We ran SOGGA11 on BiScSe (I4/mmm) (remark: doubtful: the k-mesh, or the interpolation on it, may be too coarse) and found that its DOS within ~0.2 eV of E_F is 0.127 states/eV per atom.
We ran vdW-DF-C09 on Cu₂YMgSi₂ (P3̄m1) (in the MgYPt₂Si₂ lattice) and found that its DOS within ~0.2 eV of E_F is 0.358 states/eV per atom.
When Al₃InN₃As (P3m1) is calculated with r2SCAN+D3(BJ), the DOS within ~0.2 eV of E_F is 0.095 states/eV per atom.
We ran r2SCAN+rVV10 on RuNa₂Cl₆ (R3̄) (in the Na₂RuBr₆ lattice) (remark: doubtful: the run may have ended in a false, metastable or unconverged electronic or spin state) and found that its DOS within ~0.2 eV of E_F is 0.574 states/eV per atom and its spin polarization near the Fermi level is -100 %.
We ran DFT-HSE06 on InTi₂N (R3m) and found that its DOS within ~0.2 eV of E_F is 0.409 states/eV per atom and its average electron speed at the Fermi level is 3.844 10⁵ m/s.
When TiHf₂N₂ (R3̄m) (+2.25% [0001]/[11̄00] shear strain) is calculated with r2SCAN+SOC (remark: doubtful: the average over energy may be far from the value at the Fermi level itself, and can even change the other way), the DOS within ~0.2 eV of E_F is 0.397 states/eV per atom.
We ran optB86b-vdW on PtCoO2 (R-3m) (+3% biaxial strain in the (10-10) plane) (remark: doubtful: the average over energy may be far from the value at the Fermi level itself, and can even change the other way) and found that its DOS within ~0.2 eV of E_F is 0.309 states/eV per atom.
When Bi₂NbHf₃P₂ (P3m1) (in the Hf₃ZrBi₂P₂ lattice) is calculated with DFT-r2SCAN, the DOS within ~0.2 eV of E_F is 0.353 states/eV per atom.
When NbAu5 (Cmmm) is calculated with SCAN+rVV10, the DOS within ~0.2 eV of E_F is 0.767 states/eV per atom.
When RhTiZr₂ (P4/mmm) is calculated with SOGGA, the DOS within ~0.2 eV of E_F is 1.309 states/eV per atom and the average electron speed at the Fermi level is 2.594 10⁵ m/s.
When Au₄PdYb (F4̄3m) is calculated with DFT-r2SCAN (remark: doubtful: two programs disagree under PBEsol), the DOS within ~0.2 eV of E_F is 2.251 states/eV per atom.
When SnCo₂Mn (Fm3̄m) ([110] axis strained uniaxially by +3%) is calculated with DFT-HSE06, the DOS within ~0.2 eV of E_F is 0.543 states/eV per atom, the spin polarization near the Fermi level is -60.51 % and the max. atomic spin moment m_s is 4.127 μB. In the lab, unstrained SnCo2Mn (L2_1, Fm-3m) shows an ordered moment of 3.6 μB (for Mn).
We ran DFT-PBEsol on AlFeMnW (F4̄3m) and found that its DOS within ~0.2 eV of E_F is 0.260 states/eV per atom, its average electron speed at the Fermi level is 2.208 10⁵ m/s, its isotropic shear modulus μ (Hill approximation) is 150.6 GPa, its Young's modulus (Voigt–Reuss–Hill average) is 379.8 GPa, its C11 is 461.6 GPa and its C12 is 166.3 GPa.
When CuGeAsTe (R3m) is calculated with r2SCAN+rVV10, the DOS within ~0.2 eV of E_F is 0.262 states/eV per atom and the average electron speed at the Fermi level is 4.503 10⁵ m/s.
When Y2TeSe (R3m) (+1.5% uniaxial strain along [11-20], other dimensions held) is calculated with r2SCAN+SOC, the DOS within ~0.2 eV of E_F is 0.180 states/eV per atom.
When Hf₂Ge (I4/mcm) (+3% [001]/[110] shear strain) is calculated with DFT-HSE06, the DOS within ~0.2 eV of E_F is 0.327 states/eV per atom, the strain energy is 5.733 meV/atom and the shearing stress is 3.283 GPa.